YTaN2 (yttrium tantalum nitride) (P3m1), P3m1 chemical order, 12% hetero-pairs
functional: MACE-MPA-0 (machine-learned potential)
energy relative to the P63/mmc order: 202.3 meV/atom

VMoP2 (vanadium molybdenum phosphide) (P3m1)
functional: HSE06
remark: doubtful: it includes the strain energy of another functional's geometry
energy relative to the P63/mmc order: 49.74 meV/atom